Calculated properties

hexagonal lanthanum(0001) on top of calcium molybdate (112); r²SCAN+rVV10; closest atomic contact across the interface: 2.25 angstrom; dipole-induced potential shift at the interface: -0.712 eV
PtTe(0001) on germanium(111), lattice match 2; r²SCAN+rVV10 with HSE06 band edges (remark: this method failed a lab check: a barrier's change between two metals on one substrate); Schottky barrier to the conduction band: 0.599 eV; Schottky barrier to the valence band: 0.0714 eV
sodium(110) on gadolinium stannate (110); r²SCAN+rVV10 with HSE06 band edges (remark: this method failed a lab check: a barrier's change between two metals on one substrate; 4f levels left out); Schottky barrier to the conduction band: 1.26 eV; Schottky barrier to the valence band: 3.29 eV
AlxGa1−xN (x = 0.9375)/gallium nitride heterojunction on GaN(0001); HSE06 + SOC; conduction-band offset (second layer minus the first layer): -1.21 eV; calculated bandgap of the first layer: 4.93 eV; calculated bandgap of the second layer: 3.22 eV
Fm-3m ZrN(100) on Fm-3m Tl2PtCl6(100); r²SCAN+rVV10 with HSE06 band edges (remark: this method failed a lab check: a barrier's change between two metals on one substrate); Schottky barrier to the conduction band: 0.620 eV; Schottky barrier to the valence band: 1.94 eV
P63mc ZnO(11-20) on Pcca BiGaO3(001); r²SCAN+rVV10; interface separation energy: 1.52 J/m²; closest atomic contact across the interface: 1.92 angstrom; dipole-induced potential shift at the interface: -0.391 eV
molybdenum diselenide (0001) on top of yttrium nitride (100); r²SCAN+rVV10; interface separation energy: 0.552 J/m²; closest atomic contact across the interface: 3.19 angstrom; dipole-induced potential shift at the interface: 0.846 eV
NdPt2(110) on top of zinc selenide (110); r²SCAN+rVV10 (remark: this method failed a lab check: work of separation); interface separation energy: 1.57 J/m²
HfTaAl6 in P4/mmm; DFT-r2SCAN; mean atomic volume: 16 Å³ per atom
germanium/GaAs0.0625P0.8125Sb0.125 heterojunction on GaAs(110); HSE06 + SOC (remark: this method failed a lab check: barrier for electrons); conduction-band offset (second layer minus the first layer): 0.227 eV
Ti2GaC(0001) on top of LiRhO2(0001); r²SCAN+rVV10; closest atomic contact across the interface: 2.12 angstrom; dipole-induced potential shift at the interface: 2.19 eV
vanadium ditelluride/1L-phosphorene contact; r²SCAN+rVV10 with HSE06 band edges (remark: this method failed a lab check: a barrier's change between two contacts, against spectra); Schottky barrier to the conduction band: 0.938 eV; Schottky barrier to the valence band: 0.579 eV
platinum(100) on top of potassium zinc fluoride (100); r²SCAN+rVV10 (remark: this method failed a lab check: work of separation); interface separation energy: 0.906 J/m²
V3C in Cmcm; DFT-r2SCAN; shear modulus μ: 145 GPa; Young's modulus of elasticity: 366 GPa
niobium disilicide–Ga2AsP(001) interface; DFT-r2SCAN; interfacial energy γ: 1.34 J/m²
AlOF in Pnma; DFT-r2SCAN; incompressibility: 104 GPa
cubic niobium nitride (100) on top of AlInP2(100) [zincblende (110)]; r²SCAN+rVV10; closest atomic contact across the interface: 1.89 angstrom; dipole-induced potential shift at the interface: -1.48 eV
WRh in Pmma; DFT-r2SCAN; formation energy from the elements: -0.1 eV/atom
tungsten(110)/yttrium orthosilicate (001); r²SCAN+rVV10 (remark: this method failed a lab check: a work of adhesion's change between two substrates); work of interfacial separation per unit area: 1.46 J/m²; W_adh (upper limit 2 × metal surface energy): 1.46 J/m²; Young–Dupré contact angle: 129 degrees
barium orthovanadate (01-12) on top of cadmium telluride (110); r²SCAN+rVV10; interface separation energy: 0.428 J/m²; closest atomic contact across the interface: 2.21 angstrom; dipole-induced potential shift at the interface: -0.890 eV
Immm K2PtS2(001) on P-1 HfZrO4(001) [baddeleyite (001)]; r²SCAN+rVV10; interface separation energy: 0.568 J/m²; closest atomic contact across the interface: 2.58 angstrom; dipole-induced potential shift at the interface: -2.49 eV
HoRh(100) on top of AgCd2GaS4(100); r²SCAN+rVV10 (remark: this method failed a lab check: work of separation); interface separation energy: 2.26 J/m²
bismuth oxychloride/zirconium disulfide vdW heterojunction; r²SCAN+rVV10 with HSE06 band edges (remark: this method failed a lab check: barrier for holes); valence-band offset (bottom layer minus the top layer): 1.17 eV
V(110) on YF3(001) (β-YF3 structure); r²SCAN+rVV10 (remark: this method failed a lab check: a work of adhesion's change between two substrates); work of interfacial separation per unit area: 1.13 J/m²; W_adh (upper limit 2 × metal surface energy): 1.13 J/m²; Young–Dupré contact angle: 128 degrees